{"compound": "titanium mononitride", "space_group": "#225", "system": "decohesion at a (100) layer of boron atoms substituting for nitrogen, 2.79 B/nm² (1 per 4 in-plane primitive cells), charge-neutral cell, cleaved between planes 2.12 Å apart, Ti and N in the outermost layer of both faces", "method": "RPBE on rescaled r²SCAN geometries", "remark": "not checked against measurements", "segregation energy per B atom from the bulk to the relaxed fracture surface (negative for an embrittler) [eV]": 0.12, "relative change in relaxed work of separation with respect to the pure crystal [%]": 2.5, "relaxed W_sep (total for the two surfaces) [J/m^2]": 2.10}